Within DFT (r2SCAN), magnesium metasilicate post-perovskite (Cmcm) is found to have a bulk modulus of 225 GPa. As measured, it has a bulk modulus of 205.4 GPa (post-perovskite, zero-pressure value from equation-of-state fit to high-pressure data, laser-heated diamond anvil cell). Within r2SCAN+U, CoO₄V (P4₃) is found to have a shear modulus of 87 GPa and a Young's modulus of 225 GPa. Within DFT (r2SCAN), B₂BeO₄ (I4̄) is found to have a calculated least direct gap of 7.93 eV. Ag₂GaO₁₂Te₂YZn₂ (I4₁/acd) was studied in DFT (r2SCAN), where its energy of formation equals -1.6 eV/atom. Within HSE06, on the structure from r2SCAN, GdAu3O6 (C2/c) is found to have an electronic permittivity in HSE06 of 5.76. ordered W₀.₅Mo₀.₅Se₂ (P6̄m2) was studied in r2SCAN+rVV10, where its volume equals 21 Å³/atom. Within r2SCAN+rVV10, Mg2Sn2As3P (C2) is found to have a net moment of 0.0 μB/atom. Within hybrid DFT (HSE06), perfluoroammonium tetrafluoroborate (P4̄3m) is found to have a calculated band gap of 7.1 eV.